Computed values

When Ga2Cu3Sr (space group Cmcm) is calculated with r2SCAN, the zz component of the Sr electric-field-gradient tensor in its principal axis system is 3.04 ×10²¹ V/m², the EFG asymmetry (Sr) is 0.66, the abs(C_Q) for Sr is 22.4 MHz, the maximum strontium nuclear quadrupole resonance (NQR) frequency is 3.60 MHz, the zz component of the Ga electric-field-gradient tensor in its principal axis system is -3.56 ×10²¹ V/m² and the EFG asymmetry (Ga) is 0.62.

We ran r2SCAN+rVV10 on Rb2SrThS4 (space group P2/m) and found that its zz component of the Sr electric-field-gradient tensor in its principal axis system is 3.85 ×10²¹ V/m², its EFG asymmetry (Sr) is 0.32, its abs(C_Q) for Sr is 28.4 MHz, its maximum strontium nuclear quadrupole resonance (NQR) frequency is 4.69 MHz, its zz component of the Th electric-field-gradient tensor in its principal axis system is 21.7 ×10²¹ V/m² and its EFG asymmetry (Th) is 0.72.